First-principles data

Within r2SCAN with HSE06 band edges, an O monovacancy (VO) in ilmenite-type lithium metaniobate (space group R-3) (remark: further charges may be stable) is found to have a number of singly occupied orbitals in the +2 charge state of 0.00, a number of singly occupied orbitals in the +1 charge state of 1, a number of singly occupied orbitals in the 0 charge state of 0.00, a number of singly occupied orbitals in the -1 charge state of 1 and a number of singly occupied orbitals in the -2 charge state of 0.00.